Q: What does ωB97M-V/C-PCM//B3LYP-D4 give for the wet-chemical oxidation by H2SO5 of the Si-C bond of SiF3-CH2SiH3, a molecular cluster representing SiC or SiCO, in water (multi-step oxidation pathway, 3 extra explicit waters, 1 mol L⁻¹ pre-associated etchant) (remark: this method missed its lab check; probably too high, as this functional overestimates saddles with a long O-O bond)?
A: The ΔG‡_TS2 vs. infinitely separated reactants, C-O formation, Si-C and O-O scission, H transfer, 25 °C is 167.6 kJ mol⁻¹.

Task: estimate the RPBE//r2SCAN+rVV10 result for the reaction N-H* + ZrCl4 → N-ZrCl3* + HCl (first ligand exchange) on β-Si3N4(0001) with 6.0 NH2 and 6.0 NH per nm² (1.50 nm² cell) (remark: r2SCAN+rVV10 missed its lab check on barriers; a higher saddle may lie on the way; other bonds change too; the path ends above the lowest product, and the step's own rise may be far lower).
Answer: effective energy barrier including the desorption step (largest climb from any state to any later state) 1.35 eV

Task: estimate the r2SCAN on HSE06 geometries result for Mn_Hf in hafnon (hafnium silicate) (charge +2, spin 5/2, about Cs symmetry, nucleus: O with 1 Si at 1.64 Å and 1 Hf at 2.15 Å, 2.83 Å from the atom with the most spin, mean of 2 alike) (remark: in a test radical the isotropic part was over 25% off the all-electron value).
Answer: a_iso(¹⁷O) -17.9 MHz and anisotropic ¹⁷O hyperfine coupling constant b (A∥ = a + 2b) -18.7 MHz

Task: estimate the r2SCAN molecular dynamics result for the recoil ejection of TiCl from the surface of initially bare TiN(100), then modified (added Cl: 1.4 per nm²) (kick along the outward normal to the group TiCl as a whole, which has 5 Ti-N bonds to the surface and whose Ti lies 2.35 Å below the highest atom, 0.71 nm² cell at 0 K, one trajectory after a recoil of 8.739 eV).
Answer: largest displacement of any substrate atom when the TiCl fragment breaks free of the surface 0.11 Å

Task: estimate the r2SCAN+rVV10 result for a gain peak (mostly the O-H stretch of OH bonded to Hf and In) in the infrared difference spectrum (after less before, reacting groups only, field normal to the surface, 20 cm-1 line width) of the step O-HfCl3* + H2O → O-HfCl2(OH)* + HCl (earlier: HfCl4 binds at O-H and loses Cl as HCl) on a-InGaZnO4 terminated by OH at an areal density of 6.9 nm⁻² (1.2 nm² supercell) (remark: not checked against measurements; one small patch, and a learned potential made the glass; other bonds also changed, which the equation doesn't show; the product may have lower forms).
Answer: ΔIIR gained per cell (equal-height single line) 32 km/mol

Q: What does ωB97X-D3(BJ) give for the gas-phase abstraction Ga(C2H5)3 + CH3 → Ga(C2H4)(C2H5)2 + CH4?
A: The bond length r(C–H) (reactant 1, reacting bond) is 1.10 Å, the MBO of the reacting C–H bond in reactant 1 is 0.97, the net charge on the Ga atom in reactant 1 by Hirshfeld partitioning is 0.50 e and the Hirshfeld charge of the reaction-site C atom in the first reactant is -0.13 e.

Q: What does RPBE on r2SCAN geometries give for vacancy-assisted iridium migration in tantalum nitride (space group P-62m) (at a Ta lattice site with a paired Ta vacancy, rich limits bounded by the pure elements or by spontaneously forming vacancies, no competing compounds included) (remark: the same calculation in r2SCAN missed its lab check; may not be converged with the cell's size; diffusion in real samples may be far faster)?
A: The activation energy of diffusion with equilibrium vacancies, Ta-rich is 5.28 eV and the activation energy of diffusion with equilibrium vacancies, N-rich is 3.31 eV.

Task: estimate the harmonic transition-state theory on RPBE//rev-vdW-DF2 result for H2* → 2 H* on Si-terminated tetragonal WSi2(112) with 7.2 F atoms per nm² preadsorbed (1.24 nm² surface supercell) (remark: the surface itself rearranges; may include a further rebuilding of the surface).
Answer: log10 k_fwd (s⁻¹) at 200 °C -1.6, log10 k_fwd (s⁻¹) at 300 °C 0.4, log10 k_fwd (s⁻¹) at 400 °C 1.8, log10 of the reverse rate coefficient in s⁻¹ per surface site at 300 °C, for unit coverages of the reacting species -0.2 and log10(reaction probability per collision from the gas) at 300 °C, site blocking by the layer ignored -12.5

Task: estimate the DD-PBE0 on HSE06 geometries result for the Zr_Hf–O_i complex in ferroelectric orthorhombic hafnium oxide (charge -1, spin 1/2, about C1 symmetry, nucleus: O with 1 O at 2.00 Å, 2 Hf at 2.06 to 2.07 Å and 1 Zr at 2.32 Å, part of the defect, 2.0 Å from the atom with the most spin) (remark: this charge is never the stable one; the electron may be partly the host's own).
Answer: a_iso(¹⁷O) -85.1 MHz, anisotropic ¹⁷O hyperfine coupling constant b (A∥ = a + 2b) -60.5 MHz, eQV_zz/h at the ¹⁷O nucleus -6.34 MHz and net unpaired spin inside the atomic Voronoi polyhedron 0.368 electrons

Task: estimate the ωB97M-V/C-PCM//B3LYP-D4 with no outer waters and a literature proton hydration energy result for the aqueous half-reaction [MoO2Cl2(OH)(H2O)]⁻ + e⁻ ⇌ [MoOCl2(OH)3]²⁻ (remark: the same calculation in ωB97M-V/SMD missed its lab check).
Answer: E° vs SHE -0.21 V

Q: What does r2SCAN on HSE06 geometries give for the Li_Ga–Sn_Ga complex in beta-gallium oxide (space group C2/m) (charge 0, spin 1/2, on the Ga site with 6 O at a mean 2.00 Å and the Ga site with 6 O at a mean 2.00 Å, about C1 symmetry, nucleus: O with 2 Ga at 1.80 Å and 1 Li at 1.97 Å, 2.91 Å from the atom with the most spin) (remark: in a test radical the isotropic part was over 25% off the all-electron value)?
A: The a_iso(¹⁷O) is -13.9 MHz and the anisotropic ¹⁷O hyperfine coupling constant b (A∥ = a + 2b) is -12.4 MHz.

Task: estimate the LAK on r2SCAN geometries result for monoclinic β-Ga2O3 (C2/m) with 2.5% of the Ga atoms replaced by Ta (9.5×10²⁰ cm⁻³) (neutral dopant in a periodic supercell, site coordinated by 6 O, undoped r2SCAN lattice parameters, Cs site symmetry, without SOC) (remark: not checked against measurements).
Answer: dopant-induced energy shift of the lowest level arising from conduction-band-edge splitting in the majority-spin channel -0.078 eV, majority-spin spectral weight of the lowest CBM sublevel 59 %, dopant-induced energy shift of the second-lowest level arising from conduction-band-edge splitting in the majority-spin channel 0.151 eV and second-lowest split CB-edge level spectral weight, majority spin 40 %

Q: What does DFT (PBEsol) give for ruthenium (space group Fm-3m) (constant hydrostatic P = −2 GPa, tension ∥ [100], other σij relaxed, σ and ε referenced to the state under P alone) (remark: not checked against measurements; in r2SCAN an instability sets in before the peak)?
A: The ideal tensile strength σ_ideal at the first Cauchy stress maximum is 50.3 GPa and the nominal tensile strain at the stress maximum is 22.5 %.

Task: estimate the RPBE on rescaled rev-vdW-DF2 geometries result for interstitial F in the Rh(111) subsurface (3 F* per cell, areal density 5.3 nm⁻², weakest-binding one moved to its minimum-energy site 2.15–4.3 Å under the surface, other F* staying adsorbed) (remark: the same calculation in rev-vdW-DF2 missed its lab check on pure metals; a host atom moved far off its site; metastable, as a structure with a displaced host atom lies lower).
Answer: relative energy (on-surface fluorine taken as zero) 4.50 eV

Task: estimate the optB88-vdW//rev-vdW-DF2 result for the Langmuir–Hinshelwood step Ir(CH2CHCH2)3* + O* → Ir(CH2CHCH2)2(CH2CCH2)* + OH* on the (211) surface of Ir precovered with 7.7 O per nm² (1.82 nm² surface supercell) (remark: the same calculation in rev-vdW-DF2 missed its lab check on clean surfaces' barriers; the surface itself rearranges; the layer rearranges into a higher form than its reference, and a lower one may exist).
Answer: activation energy relative to the separately adsorbed reactants 1.26 eV

Task: estimate the r2SCAN meta-GGA result for an ordered alloy formed by replacing 1 out of every 16 Mo atoms with Rh in molybdenum (space group Im-3m) (Mo15Rh cell in Pm-3m, no net charge, uniaxial-stress tension in [100], other stress components zero).
Answer: d(Mo–Mo) (most elongated Mo–Mo bond, tensile strain ε = 0%) 3.181 Å, d(Mo–Mo) (most elongated Mo–Mo bond, tensile strain ε = 1%) 3.215 Å, d(Mo–Mo) (most elongated Mo–Mo bond, tensile strain ε = 2.5%) 3.267 Å, d(Mo–Mo) (most elongated Mo–Mo bond, tensile strain ε = 5%) 3.354 Å, d(Mo–Mo) (most elongated Mo–Mo bond, tensile strain ε = 7.5%) 3.442 Å and d(Mo–Mo) (most elongated Mo–Mo bond, tensile strain ε = 10%) 3.535 Å